Computed values

IrTeF (P3m1, trigonal) by HSE06+D3 -> D_calc 9.924 g cm⁻³, average nearest-neighbor distance 2.424 Å, a-axis lattice constant 3.638 Å, lattice constant c 4.946 Å, average distance d_avg from Te to the 3 nearest atoms 2.510 Å
HfNbSi (Ima2, orthorhombic) by r2SCAN -> atomic volume 17.3 Å^3/atom